Computed values

Compound	Symmetry	Functional	Film's extinction coefficient k at 248 nm	Film's refractive index n at 248 nm
Na2MgCd3Al2Te8	P1	r2SCAN with the gap of HSE06, with independent particles	1.50	2.70
RbPbTiTaS6	P21/m	r2SCAN with the gap of HSE06, with independent particles	1.40	2.51